We ran r2SCAN+rVV10 on KPtCu (P4/nmm) and found that its mass density is 7.11 g cm⁻³, its E_compound − E_competing phases is 323 meV/atom, its atomisation energy per atom is 3.56 eV atom⁻¹ and its electronic DOS g(EF) is 0.42 per eV per atom.
When aphthitalite (tripotassium sodium disulfate) is calculated with r²SCAN, the bulk modulus K is 38 GPa.
We ran r²SCAN on monoclinic HfSnO3(100) (P2_1/c, monoclinic) and found that its IP is 5.3 eV.
We ran r²SCAN on Ti3Nb2Ru2 (R-3m) and found that its mass density is 8.05 g cm⁻³, its E_compound − E_competing phases is 32 meV/atom, its atomisation energy per atom is 6.10 eV atom⁻¹ and its electronic DOS g(EF) is 0.61 per eV per atom.
When Ga2TaSbO8 (C2/c) is calculated with r²SCAN, the mass density is 7.43 g cm⁻³, the E_compound − E_competing phases is 13 meV/atom and the atomisation energy per atom is 5.43 eV atom⁻¹.
We ran r²SCAN on cubic SnGe19Si12(111) (I-43m, cubic) (remark: may be polar) and found that its γ_surf is 1.3 J/m^2.
We ran r2SCAN+rVV10 on MgGa2SiAs4 (I-42m) and found that its net spin moment is 0.0 μ_B/atom.
When orthorhombic Sb4TeSe5 (Pmn2_1, orthorhombic) is calculated with r2SCAN+rVV10, the mass density is 5.83 g cm⁻³, the E_compound − E_competing phases is 16 meV/atom and the atomisation energy per atom is 2.95 eV atom⁻¹.
We ran GGA-PBEsol on monoclinic Zn12As7Te2(40-1) (C2/m, monoclinic) and found that its E_vac − EF is 4.9 eV.
When hexagonal Sc3HfZrCN4 (P6_3mc, hexagonal) is calculated with r²SCAN, the mass density is 6.60 g cm⁻³, the E_compound − E_competing phases is 130 meV/atom, the atomisation energy per atom is 6.92 eV atom⁻¹ and the electronic DOS g(EF) is 0.16 per eV per atom.
When the (112) surface of ZrAl2Sn (I4/mmm) is calculated with r²SCAN, the γ_surf is 0.9 J/m^2.
When Heusler TmAu2In (Fm-3m, cubic) is calculated with r²SCAN, the mass density is 13.83 g cm⁻³, the E_compound − E_competing phases is -3 meV/atom and the electronic DOS g(EF) is 0.39 per eV per atom.
When orthorhombic CuGe2N3 (Cmc2_1, orthorhombic) is calculated with r²SCAN, the ΔHf is 0.0 eV atom⁻¹.
We ran HSE on orthorhombic MgBe4Se2S3 (Imm2, orthorhombic) and found that its calculated Eg is 3.5 eV.
When cubic CaCu2Sn(111) (Fm-3m, cubic) is calculated with r²SCAN, the γ_surf is 0.7 J/m^2.
When tetragonal Li7TlAg32F40 (P4, tetragonal) is calculated with r²SCAN, the net spin moment is 0.0 μ_B/atom.
When tetragonal TaWAu (P4/mmm, tetragonal) is calculated with r²SCAN, the volume is 17 Å3/atom.
When orthorhombic Cs2Cd3S4(001) (Ibam, orthorhombic) is calculated with r2SCAN+rVV10, the γ_surf is 0.4 J/m^2.
When tetragonal NiIn3 (I4/mmm, tetragonal) is calculated with r²SCAN, the volume is 22 Å3/atom.
When cubic Cs3V13O28F12 (I-43m, cubic) is calculated with a learned potential, on slabs that it relaxed and DFT didn't, the mean surface energy γ of the equilibrium morphology (slabs relaxed by ML force field, not by DFT) is 0.18 J/m^2, the relative area of the predominant {hkl} family on the equilibrium crystal shape (ECS), from MLIP-optimized slabs without DFT reoptimization is 84 %, the equilibrium morphology flatness from MLFF-optimised slabs without DFT re-optimisation is 1, the equilibrium crystal shape (ECS) elongation from MLFF-relaxed slabs without DFT relaxation is 1 and the ECS sphericity from MLFF-relaxed slabs without DFT relaxation is 0.87.
When trigonal Ba7Ca16HgBr48 (P31m, trigonal) (nonmagnetic calculation) is calculated with r2SCAN0, the volume is 37 Å3/atom.
When MnBrCl (Pmmn) is calculated with r2SCAN+rVV10, the mass density is 3.42 g cm⁻³, the E_compound − E_competing phases is 76 meV/atom and the atomisation energy per atom is 3.45 eV atom⁻¹.
We ran r²SCAN on trigonal Zn8Sc6Ti6N9 (P-3, trigonal) and found that its max. atomic moment is 0.44 μB, its spontaneous magnetization is 0.06 T, its magnitude of the spin polarisation P at the Fermi energy is 28 % and its energy of the lowest non-ferromagnetic order relative to the ferromagnetic state is 8 meV per magnetic atom.
We ran r2SCAN+rVV10 on monoclinic AlTeBr7 (Pc, monoclinic) and found that its net spin moment is 0.0 μ_B/atom.
When cubic RaPdSi(110) (P2_13, cubic) is calculated with r²SCAN, the E_vac − EF is 2.1 eV.
We ran r²SCAN on tetragonal Hf3Ti2TaPd8 (P4/mmm, tetragonal) and found that its ΔHf is -0.6 eV atom⁻¹.
When triclinic Bi2NbO5Cl (P-1, triclinic) is calculated with HSE, the calculated Eg is 3.6 eV.
We ran r2SCAN+rVV10 on trigonal BaLa11 (P-3m1, trigonal) and found that its mass density is 6.01 g cm⁻³, its atomisation energy per atom is 4.04 eV atom⁻¹ and its electronic DOS g(EF) is 1.10 per eV per atom.
We ran r²SCAN on V_Pb^{0} in rhombohedral K7LiPb8O12 (R3, rhombohedral) and found that its M_tot(with vacancy) − M_tot(pristine) is 0.45 μB.
When triclinic Sr7CuPd8F48 (P-1, triclinic) is calculated with r²SCAN, the mass density is 4.28 g cm⁻³, the E_compound − E_competing phases is 41 meV/atom and the atomisation energy per atom is 3.82 eV atom⁻¹.
We ran HSE on tetragonal Mg3In2Sn3As8 (P-42m, tetragonal) and found that its calculated min. direct gap is 0.40 eV.
When monoclinic Tl2HfO3 (P2_1, monoclinic) is calculated with r2SCAN+rVV10, the volume is 20 Å3/atom.